DFT results

compound	case	functional	remark	result
gas-phase reaction Si(NMe2)3(OAc) → Si(NMe2)3 + OAc	-	ωB97M(2)//PBE0-D3(BJ)	not checked against measurements	bond dissociation enthalpy at 298 K 525.3 kJ/mol
gas-phase reaction GeH3Cl → GeH2Cl + H	-	CCSD(T)//PBE0-D3(BJ)	-	bond dissociation enthalpy at 298 K 351.9 kJ/mol
gas-phase reaction TaFCl4 → TaFCl3 + Cl	-	CCSD(T)//PBE0-D3(BJ)	-	bond dissociation enthalpy at 298 K 368.9 kJ/mol
gas-phase reaction SnCl(OiPr)3 → SnCl(OiPr)2 + OiPr	-	PBE0-D3(BJ)	not checked against measurements	bond dissociation enthalpy at 298 K 298.4 kJ/mol; reaction entropy at 298 K and 1 bar 212 J/(mol K)
gas-phase reaction Ni(vtms)(CO)3 → Ni(CO)3 + SiMe3(vinyl)	vtms: vinyltrimethylsilane	CCSD(T)//PBE0-D3(BJ)	-	bond dissociation enthalpy at 298 K 99.3 kJ/mol
gas-phase reaction AuCl(NCMe) → AuCl + MeCN	NCMe: acetonitrile	PBE0-D3(BJ)	this method missed its lab check	bond dissociation enthalpy at 298 K 183.6 kJ/mol; reaction entropy at 298 K and 1 bar 151 J/(mol K)
the gas-phase reaction Zr(OMe)3(OSiMe3) → Zr(OMe)3 + OSiMe3	-	CCSD(T)//PBE0-D3(BJ)	not checked against measurements	bond dissociation enthalpy at 298 K 555.5 kJ/mol
the gas-phase reaction Ba(iPr-fmd)2 → Ba(iPr-fmd) + iPr-fmd	iPr-fmd: N,N'-diisopropylformamidinato	PBE0-D3(BJ)	not checked against measurements	bond dissociation enthalpy at 298 K 392.0 kJ/mol; reaction entropy at 298 K and 1 bar 210 J/(mol K)
the gas-phase reaction SnCl3(OSiH3) → SnCl3 + OSiH3	-	ωB97M(2)//PBE0-D3(BJ)	not checked against measurements	bond dissociation enthalpy at 298 K 382.6 kJ/mol
gas-phase reaction BMe2(OiPr) → BMe(OiPr) + Me	-	CCSD(T)//PBE0-D3(BJ)	not checked against measurements	bond dissociation enthalpy at 298 K 423.4 kJ/mol
the gas-phase reaction SnCl2(NMe3) → SnCl2 + NMe3	-	CCSD(T)//PBE0-D3(BJ)	not checked against measurements	bond dissociation enthalpy at 298 K 114.8 kJ/mol
gas-phase reaction GaMe3(NH3) → GaMe3 + NH3	-	ωB97M-V//PBE0-D3(BJ)	this method missed its lab check	bond dissociation enthalpy at 298 K 64.6 kJ/mol; Gibbs energy of reaction at 298 K and 1 bar 22 kJ/mol; Gibbs energy of reaction at 500 K and 1 bar -6 kJ/mol; Gibbs energy of reaction at 700 K and 1 bar -33 kJ/mol
the gas-phase reaction BaCl2 → BaCl + Cl	-	ωB97M(2)//PBE0-D3(BJ)	not checked against measurements	bond dissociation enthalpy at 298 K 475.1 kJ/mol
the gas-phase reaction SeH(SiH3) → SeH + SiH3	-	ωB97M-V//PBE0-D3(BJ)	-	bond dissociation enthalpy at 298 K 316.2 kJ/mol; Gibbs energy of reaction at 298 K and 1 bar 276 kJ/mol; Gibbs energy of reaction at 500 K and 1 bar 248 kJ/mol; Gibbs energy of reaction at 700 K and 1 bar 221 kJ/mol
gas-phase reaction Hf(NMe2)4(CO) → Hf(NMe2)4 + CO	-	ωB97M(2)//PBE0-D3(BJ)	not checked against measurements	bond dissociation enthalpy at 298 K 12.2 kJ/mol
gas-phase reaction AsH2(NMe2) → AsH2 + NMe2	-	ωB97M-V//PBE0-D3(BJ)	not checked against measurements	bond dissociation enthalpy at 298 K 221.9 kJ/mol; Gibbs energy of reaction at 298 K and 1 bar 171 kJ/mol; Gibbs energy of reaction at 500 K and 1 bar 136 kJ/mol; Gibbs energy of reaction at 700 K and 1 bar 103 kJ/mol
gas-phase reaction Al(Me-amd)3 → Al(Me-amd)2 + Me-amd	Me-amd: N,N'-dimethylacetamidinato	ωB97M(2)//PBE0-D3(BJ)	not checked against measurements	bond dissociation enthalpy at 298 K 464.8 kJ/mol
gas-phase reaction ZrCl3(StBu) → ZrCl3 + StBu	-	PBE0-D3(BJ)	not checked against measurements	bond dissociation enthalpy at 298 K 350.0 kJ/mol; reaction entropy at 298 K and 1 bar 174 J/(mol K)
gas-phase reaction AlH2(SH) → AlH2 + SH	-	ωB97M-V//PBE0-D3(BJ)	not checked against measurements	bond dissociation enthalpy at 298 K 412.2 kJ/mol; Gibbs energy of reaction at 298 K and 1 bar 370 kJ/mol; Gibbs energy of reaction at 500 K and 1 bar 342 kJ/mol; Gibbs energy of reaction at 700 K and 1 bar 313 kJ/mol
gas-phase reaction GeH3(OiPr) → GeH2(OiPr) + H	-	CCSD(T)//PBE0-D3(BJ)	-	bond dissociation enthalpy at 298 K 349.6 kJ/mol
gas-phase reaction Nb(iBu)F4 → NbF4 + iBu	-	PBE0-D3(BJ)	not checked against measurements	bond dissociation enthalpy at 298 K 215.8 kJ/mol; reaction entropy at 298 K and 1 bar 189 J/(mol K)
gas-phase reaction SiH3(OtBu) → SiH3 + OtBu	-	ωB97M(2)//PBE0-D3(BJ)	not checked against measurements	bond dissociation enthalpy at 298 K 466.6 kJ/mol
gas-phase reaction Ga(NMe2)3 → Ga(NMe2)2 + NMe2	-	ωB97M(2)//PBE0-D3(BJ)	not checked against measurements	bond dissociation enthalpy at 298 K 317.2 kJ/mol
gas-phase reaction BCl2 → BCl + Cl	-	ωB97M-V//PBE0-D3(BJ)	not checked against measurements	bond dissociation enthalpy at 298 K 330.9 kJ/mol; Gibbs energy of reaction at 298 K and 1 bar 299 kJ/mol; Gibbs energy of reaction at 500 K and 1 bar 276 kJ/mol; Gibbs energy of reaction at 700 K and 1 bar 254 kJ/mol